Computed values

Within optB88-vdW, a two-dimensional structure of SnHf2S6 in #162 (2 layers) is found to have a calculated band gap of 0.8 eV. Within HISS, PdCs2Sb2(010) surface in #63 (7.5 Å film) is found to have a calculated band gap of 1.5 eV. A (110) thin film of Ga2IrSc (about 8 Å thick (on the ordered crystal's own axes)) was studied in DFT-r2SCAN, where its calculated band gap equals 0.0 eV. GaRu3Ti2(10-10) surface in #164 (3.7 Å film) was studied in DFT-HSE06, where its calculated band gap equals 0.0 eV. CrRb3H6 in #225 was studied in PBEsol+DMFT, where its calculated band gap equals 3.0 eV. Within DD-r2SCANH, PbGaAlBr6 in #146 is found to have a calculated band gap of 4.5 eV. Zr8Sc(10-10) surface in #191 (14.9 Å film) was studied in HSE12, where its calculated band gap equals 0.0 eV. Within DFT-HSE06, Ag2In2Sn in P4/mbm is found to have a calculated band gap of 0.0 eV.